{"compound": "PdSn2", "space_group": "Fm-3m", "system": "neutral Pd vacancy, 24-atom cell", "method": "DFT (r2SCAN)", "remark": "doubtful", "N(E) within ~0.4 eV of EF [states/eV per atom]": 0.357}
{"compound": "Rh6B2Sn3Bi2", "space_group": "P-62m", "system": "neutral vacant B site (site 2 of 2), 26-atom supercell", "method": "DFT (r2SCAN)", "N(E) within ~0.4 eV of EF [states/eV per atom]": 0.391}